Calculated properties

breaking of the Si-O bond in a cluster model of SiO2, Si(OSiH3)(OH)2-OSiH3, on reaction with OH⁻ in the aqueous phase, 6 added explicit waters, c(etchant) = 1 mol/L, along the associative path / r2SCAN-D4/SMD//B3LYP-D4 (remark: this method missed its lab check) / reactant-complex free energy at 25 °C, referenced to the free reactants: -28.2 kJ mol⁻¹ / activation free energy ΔG‡ from the isolated reactants to TS1 at 25 °C (H transfer with formation of the Si-O bond): 38.7 kJ mol⁻¹ / ΔG of the adduct intermediate with respect to the separate reactants at 25 °C: 2.7 kJ mol⁻¹ / relative free energy of TS2 at 25 °C (Si-O cleavage, separated reactants taken as zero): 25.7 kJ mol⁻¹ / ΔG of the product complex vs. separated reactants (25 °C): -24.5 kJ mol⁻¹
hydrogenated amorphous silicon carbide (SiC:H) with 42% H (modelled as Si40C44H60), reaction Si-H + HBr → Si-Br + H2 of one molecule with one Si-H bond, at one 1.5 Å bond picked for a low transition state, with the attacked Si bonded to 1 H and 3 C, and the leaving H to 1 Si / r2SCAN on r2SCAN+rVV10 geometries (remark: not checked against measurements; the glass is a bond-switching model) / initial-state energy (molecule next to the bond) referenced to the free gas and the bare glass: 0.04 eV